Calculated properties

Compound; Symmetry; Functional; Calculated density [g cm⁻³]; Total DOS at the Fermi energy [per eV per atom]
Tm6In2B; Fm-3m; DFT-PBEsol; 9.37; 0.53